Calculated properties

Q: What does DFT-r2SCAN give for ZrSi2 (space group Cmcm)?
A: The energy of formation is -0.7 eV/atom.
As measured, it has a formation enthalpy of -151.1 kJ/mol (orthorhombic).

Q: What does r²SCAN+D4 give for Bi$_{7}$GaGe$_{8}$Te$_{20}$ (space group P3m1, No. 156)?
A: The energy of formation is -0.1 eV/atom.

Task: estimate the DFT-r2SCAN result for Ti2PdCu2 (space group Immm) (no spin).
Answer: energy of formation -0.2 eV/atom

Q: What does DFT-r2SCAN give for Sr$_{3}$Ga$_{5}$ (space group P6$_{3}$/mmc, No. 194)?
A: The energy of formation is -0.5 eV/atom.

Task: estimate the r²SCANh result for Ba$_{8}$Sr$_{8}$Ti$_{15}$SnO$_{48}$ (space group I4mm, No. 107).
Answer: energy of formation -3.4 eV/atom

Task: estimate the r²SCAN+rVV10 result for SnTe$_{5}$ (space group P2/m, No. 10).
Answer: energy of formation -0.1 eV/atom

Q: What does r²SCAN+rVV10 give for InAlN$_{2}$ (space group P3m1, No. 156)?
A: The energy of formation is -0.8 eV/atom.

Q: What does DFT-PBEsol give for V$_{3}$MoC (space group C2/m, No. 12)?
A: The energy of formation is -0.3 eV/atom.

Task: estimate the DFT-r2SCAN result for PdIr$_{7}$N$_{16}$ (space group P1, No. 1).
Answer: energy of formation 0.4 eV/atom

Q: What does r²SCAN+U give for Na3MoO4 (space group Pmn21)?
A: The energy of formation is -2.0 eV/atom.

Task: estimate the DFT-r2SCAN result for CsTaS3 (space group P63mc).
Answer: energy of formation -1.4 eV/atom

Task: estimate the DFT-r2SCAN result for Ti$_{3}$Ga$_{2}$N (space group P4$_{1}$32, No. 213).
Answer: energy of formation -1.0 eV/atom

Q: What does DFT-HSE06 give for SrLu$_{2}$O$_{4}$ (space group Pnma, No. 62)?
A: The energy of formation is -3.4 eV/atom.

Q: What does DFT-r2SCAN give for Sr2Pt4P3 (space group I-4m2)?
A: The energy of formation is -1.0 eV/atom.

Task: estimate the DFT-r2SCAN result for Pd$_{4}$Cu$_{3}$Si (space group I4/mmm, No. 139).
Answer: energy of formation -0.3 eV/atom

Task: estimate the r²SCAN+U result for Ca$_{3}$Co$_{16}$AlO$_{32}$ (space group C2, No. 5).
Answer: energy of formation -1.4 eV/atom

Q: What does DFT-r2SCAN give for Nb$_{2}$Fe$_{3}$Ir (space group P6$_{3}$/mmc, No. 194)?
A: The energy of formation is -0.2 eV/atom.

Task: estimate the r²SCAN+rVV10 result for Ga4SnSb2Te (space group I-42m).
Answer: energy of formation -0.2 eV/atom

Q: What does r²SCAN+rVV10 give for cubic antiperovskite La$_{3}$AlN?
A: The energy of formation is -0.9 eV/atom.

Task: estimate the DFT-r2SCAN result for Ni$_{3}$RhSi$_{4}$ (space group P2$_{1}$/m, No. 11).
Answer: energy of formation -0.6 eV/atom

Task: estimate the DFT-r2SCAN result for Pu$_{2}$Ni$_{2}$In (space group P4/mbm, No. 127).
Answer: energy of formation -0.3 eV/atom

Task: estimate the r²SCAN+rVV10 result for cubic TaC.
Answer: energy of formation -0.7 eV/atom
As measured, TaC (Fm-3m) has a formation enthalpy of -144.1 kJ/mol (298 K).

Task: estimate the DFT-r2SCAN result for Er2Co2Sn (space group Immm).
Answer: energy of formation -0.4 eV/atom

Task: estimate the DFT-r2SCAN result for Sr23BeHf4O32 (space group Cmmm).
Answer: energy of formation -3.1 eV/atom